Calculated properties

* gaseous Cd(C6H12N2)(Me)2 (C6H12N2 has SMILES C1CN2CCN1CC2), from the crystal with space group Pnma, 4 formula units per primitive cell: rev-vdW-DF2 dipole moment 2.24 D, lowest harmonic wavenumber 6 cm-1, mean Cd-C bond length 2.146 Å, mean Cd-N bond length 2.690 Å
* gaseous Hf(SiF3)F3: ωB97X-D3(BJ) (remark: a species has a lower isomer) dipole moment 2.47 D
* gaseous WO(PH2)F3: ωB97X-D3(BJ) dipole moment 1.15 D
* gaseous Fe(C14H16) (C14H16 has SMILES CC(CCc1ccc[cH-]1)c1ccc[cH-]1), from the crystal with space group P21/c, 4 formula units per primitive cell: rev-vdW-DF2 dipole moment 0.69 D, lowest harmonic wavenumber 58 cm-1, mean Fe-C bond length 2.027 Å